DFT results

| Crystal | Symmetry | Case | Functional | Remark | γ_surf [J/m^2] |
|---|---|---|---|---|---|
| CaIn₂ | P6₃/mmc | (11-20) face, 4.9 Å thin film | PBEsol | - | 0.9 |
| MgHgSe₂ | Cm | (010) face, 4.3 Å thin film | r²SCAN | - | 0.3 |
| MgCd₂Hg₂Te₅ | R3m | (11-20) face, 9.2 Å thin film | HSE06 | - | 0.2 |
| Mn₃Co₄Ga | I4/mmm | (100) face, 9.9 Å thin film | PBEsol | - | 2.7 |
| LaNiAs₂ | P4/nmm | (100) face, 4.0 Å thin film | mBEEF | doubtful: it includes the strain energy of another functional's geometry | 0.7 |
| Mg₄GaSn₅ | P4/mmm | (110) face, 9.4 Å thin film | PBEsol | - | 0.5 |
| KVSe2 | P63/mmc | (11-20) surface, 5.2 Å film | MACE-MPA-0+D3(BJ) (machine-learned potential) | doubtful: the cells may differ in a second way, such as a distortion that only some of them made, so their differences needn't come from the stated change | 0.6 |
| Sc₄NS | C2/m | (010) face, 10.0 Å thin film | HSE06 | doubtful: it includes the strain energy of another functional's geometry | 1.5 |